Simulation summary

| formula | space group | system | method | phonon thermal conductivity in the a direction inside one 100 nm grain [W m-1 K-1] | κL along b in a single 100 nm grain [W m-1 K-1] | intragranular κ_lat along the c axis (grain size 100 nm) [W m-1 K-1] |
|---|---|---|---|---|---|---|
| monoclinic CrON | C2/m | at a temperature of 300 K | r2SCAN | 21 | 20 | 24 |